Calculated properties

With harmonic transition-state theory on rev-vdW-DF2, we obtain for the surface reaction SiH4* + I* → SiH3* + HI* on the Si-terminated NbSi2(10-12) surface (remark: this method missed its lab check on barriers; a lower path, on which other bonds change too, may exist) a log10 of the forward rate constant in s⁻¹ (200 °C, per site at unit coverages) of -2.8, a log10 of the forward rate constant in s⁻¹ (300 °C, per site at unit coverages) of 0.1, a log10 of the forward rate constant in s⁻¹ (400 °C, per site at unit coverages) of 2.2 and a log10 of the backward rate constant in s⁻¹ (300 °C, per site at unit coverages) of 10.1.

Calculations on the reaction W(Cp)* → W* + (Cp)* on W(110) with harmonic transition-state theory on r2SCAN+rVV10//rev-vdW-DF2 (remark: the same calculation in rev-vdW-DF2 missed its lab check on barriers; no saddle, and the path may rise further) yield a log10 of the forward rate constant in s⁻¹ (200 °C) of 11.2, a log10 of the forward rate constant in s⁻¹ (300 °C) of 11.2, a log10 of the forward rate constant in s⁻¹ (400 °C) of 11.2 and a log10 of the backward rate constant in s⁻¹ (300 °C, per site at unit coverages) of 10.7.

Calculations on the reaction CH3CHO* + O* → CH3CO* + OH* on the Mo(110) surface with harmonic transition-state theory on rev-vdW-DF2 (remark: this method missed its lab check on barriers; a lower path, on which other bonds change too, may exist) yield a log10 of the forward rate constant in s⁻¹ (200 °C, per site at unit coverages) of -2.2, a log10 of the forward rate constant in s⁻¹ (300 °C, per site at unit coverages) of 0.5, a log10 of the forward rate constant in s⁻¹ (400 °C, per site at unit coverages) of 2.4 and a log10 of the backward rate constant in s⁻¹ (300 °C, per site at unit coverages) of 5.0.

With harmonic transition-state theory on RPBE//rev-vdW-DF2, we obtain for the migration of the cyclic ligand from Ir(cyclo[C(CHCH3)CHCHCHCH])* onto the Al/Ir-terminated IrAl(110) surface, leaving a bare Ir adatom (remark: a much lower path may exist) a log10 of the forward rate constant in s⁻¹ (200 °C) of -4.7, a log10 of the forward rate constant in s⁻¹ (300 °C) of -1.5, a log10 of the forward rate constant in s⁻¹ (400 °C) of 0.7 and a log10 of the backward rate constant in s⁻¹ (300 °C, per site at unit coverages) of 4.7.

Calculations on the elementary step MoO2I2* + * → MoO2I* + I* on tetragonal MoSi2(112) with Si termination with harmonic transition-state theory on RPBE//rev-vdW-DF2 (remark: the surface itself rearranges; the barrier may be too low, as DFT didn't follow the whole path) yield a log10 of the forward rate constant in s⁻¹ (200 °C) of 12.7, a log10 of the forward rate constant in s⁻¹ (300 °C) of 12.7, a log10 of the forward rate constant in s⁻¹ (400 °C) of 12.7 and a log10 of the backward rate constant in s⁻¹ (300 °C, per site at unit coverages) of -0.4.

With harmonic transition-state theory on RPBE//rev-vdW-DF2, we obtain for the reaction C2H2* + O* → CHC* + OH* on the Ir(111) surface a log10 of the forward rate constant in s⁻¹ (200 °C, per site at unit coverages) of -3.9, a log10 of the forward rate constant in s⁻¹ (300 °C, per site at unit coverages) of -0.9, a log10 of the forward rate constant in s⁻¹ (400 °C, per site at unit coverages) of 1.3 and a log10 of the backward rate constant in s⁻¹ (300 °C, per site at unit coverages) of 5.4.

Calculations on the reaction Rh(acac)(CO)2* → Rh(acac)(CO)* + CO* on Rh(111) precovered with 5.1 H per nm² (1.57 nm² cell, acac: acetylacetonate) with harmonic transition-state theory on rev-vdW-DF2 (remark: this method missed its lab check on clean surfaces' barriers; may be too fast, as any rise to the separated fragments isn't counted) yield a log10 of the forward rate constant in s⁻¹ (200 °C) of 10.2, a log10 of the forward rate constant in s⁻¹ (300 °C) of 10.7, a log10 of the forward rate constant in s⁻¹ (400 °C) of 11.1 and a log10 of the reaction probability per collision from the gas (300 °C, if the layer doesn't block it) of 0.0.

With harmonic transition-state theory on rev-vdW-DF2, we obtain for the surface reaction Ru(CF3C(O)CC(CF3)O)_ads → Ru_ads + CF3C(O)CC(CF3)O_ads on Ru(0001) (remark: this method missed its lab check on barriers; the saddle has no imaginary mode on a rigid slab) a log10 of the forward rate constant in s⁻¹ (200 °C) of 6.8, a log10 of the forward rate constant in s⁻¹ (300 °C) of 7.9, a log10 of the forward rate constant in s⁻¹ (400 °C) of 8.7 and a log10 of the backward rate constant in s⁻¹ (300 °C, per site at unit coverages) of 8.2.

Calculations on the surface reaction PtF6(ads) + SiH3(ads) → PtF5(ads) + SiH3F(ads) on Si-terminated PtSi(011) (lattice parameters b < a < c) with harmonic transition-state theory on RPBE//rev-vdW-DF2 (remark: no saddle, as the path falls straight to the products; further bonds break past the saddle) yield a log10 of the forward rate constant in s⁻¹ (200 °C, per site at unit coverages) of 4.7, a log10 of the forward rate constant in s⁻¹ (300 °C, per site at unit coverages) of 5.9, a log10 of the forward rate constant in s⁻¹ (400 °C, per site at unit coverages) of 6.8 and a log10 of the backward rate constant in s⁻¹ (300 °C, per site at unit coverages) of -3.9.

Calculations on CH3CH(CH3)NCHCHNC(CH2)CH3* → CH3CH(CH3)NCHCHN* + CH3CCH2* on Ni/Si-terminated NiSi(111) with harmonic transition-state theory on RPBE//rev-vdW-DF2 yield a log10 of the forward rate constant in s⁻¹ (200 °C) of 0.4, a log10 of the forward rate constant in s⁻¹ (300 °C) of 2.8, a log10 of the forward rate constant in s⁻¹ (400 °C) of 4.5, a log10 of the backward rate constant in s⁻¹ (300 °C, per site at unit coverages) of -2.1 and a log10 of the reaction probability per collision from the gas (300 °C) of -0.5.

With harmonic transition-state theory on optB88-vdW//rev-vdW-DF2, we obtain for the elementary step Al(C2H5)3Br* → Al(C2H5)3* + Br* at the Al/Sc-terminated (111) surface of Al3Sc (remark: the same calculation in rev-vdW-DF2 missed its lab check on barriers; no saddle was found on the path) a log10 of the forward rate constant in s⁻¹ (200 °C) of 12.4, a log10 of the forward rate constant in s⁻¹ (300 °C) of 12.5, a log10 of the forward rate constant in s⁻¹ (400 °C) of 12.6 and a log10 of the backward rate constant in s⁻¹ (300 °C, per site at unit coverages) of 9.8.

With harmonic transition-state theory on r2SCAN+rVV10//rev-vdW-DF2, we obtain for the elementary step cyclo[CH(SiI3)CHCHCHCH]* ⟶ cyclo[CH(SiI2)CHCHCHCH]* + I* on the Ru/Si-terminated (110) facet of RuSi in the CsCl structure (remark: the same calculation in rev-vdW-DF2 missed its lab check on barriers) a log10 of the forward rate constant in s⁻¹ (200 °C) of 10.5, a log10 of the forward rate constant in s⁻¹ (300 °C) of 10.9, a log10 of the forward rate constant in s⁻¹ (400 °C) of 11.1, a log10 of the backward rate constant in s⁻¹ (300 °C, per site at unit coverages) of -7.6 and a log10 of the reaction probability per collision from the gas (300 °C) of 0.0.